DFT results

gas-phase AsH(SiH3) fragmenting into As(SiH3) and atomic hydrogen was studied in CCSD(T)//ωB97X-D3(BJ) (remark: not checked against measurements), where its bond dissociation energy at 0 K equals 2.89 eV.
An interstitial hydrogen atom in zinc blende SiGe (an ordered alloy, charge 0, spin 1/2, about C3v symmetry, nucleus: Si with 4 Ge at 2.40 to 2.41 Å, 6.11 Å from the atom with the most spin, mean of 3 alike) was studied in DD-PBE0 on HSE06 geometries (remark: this charge is never the stable one; probably depends on the cell's size; sensitive to the k-mesh; the isotropic part lacks core polarization), where its A_iso(²⁹Si) equals -1.72 MHz and its anisotropic ²⁹Si hyperfine constant b (A∥ = a + 2b) equals -1.27 MHz.
Within HSE06, N on O's site in amorphous In-Ga oxide (In:Ga = 3:1) (mean over 3 sites with 3 In around the defect's anion, Fermi level at the conduction band minimum, against ½N2 and ½O2) (remark: a learned potential made the glass; not checked against measurements, and a related check on crystals missed; a single hole may be bound too weakly) is found to have an E^f (q = 0) of 4.65 eV.
Within ωB97M-V/SMD//B3LYP-D4, aqueous Si-O scission with H2F3⁻ as the etching species (Si(OH)2F-OSiH3 cluster for SiO2) (3 extra explicit H2O, [etchant] = 1 M, associative pathway) (remark: this method missed its lab check) is found to have an effective activation Gibbs energy at 25 °C (maximum rise above the lowest preceding minimum, reactants included) of 31.8 kJ/mol, a log10 of the per-bond transition state theory rate in s⁻¹ at 25 °C in 1 M etchant of 7.2 and a dilute-limit log k at 25 °C (k = second-order Eyring rate constant per bond in M⁻¹ s⁻¹) of 7.2.